| Crystal | Space group | Case | Method | Result |
|---|---|---|---|---|
| La3RhNi2Sn3 | P-62m | (10-10) surface, 19.2 Å film | PBEsol | surface energy σ 1.23 J/m² |
| CsCo₂P₂ | I4/mmm | (101) surface plane, 14.1 Å thick layer | PBEsol | magnetic moment 0.07 μ_B/atom |